Simulation summary

r2SCAN predicts that Ba$_2$InSe$_5$Y [Cmc2$_1$, no. 36] has a maximum first-shell Ba–neighbour separation r$_{max}$ of 3.884 Å. PBEsol gives ordered Ba$_2$MgInSi$_{1.5}$Ge$_{0.5}$ [Fmm2, no. 42] a maximum first-shell Ba–neighbour separation r$_{max}$ of 3.651 Å. PBE gives Ba3ZrSn2O9 [Cmmm] (-2.25% biaxial strain in the (001) plane) a maximum first-shell Ba–neighbour separation r$_{max}$ of 2.975 Å and an out-of-plane strain ε$_⊥$ for the (001) orientation of 1.462 %. PBEsol gives ordered BaZr$_{0.5}$Ti$_{0.5}$O$_3$ [Amm2, no. 38] (-1.5% (001) biaxial strain) a maximum first-shell Ba–neighbour separation r$_{max}$ of 3.130 Å and an out-of-plane strain ε$_⊥$ for the (001) orientation of 1.090 %.